DFT results

Task: estimate the r2SCAN result for a dinickel germanide/aluminum antimonide (001) Schottky junction.
Answer: interface energy per unit area 0.83 J/m^2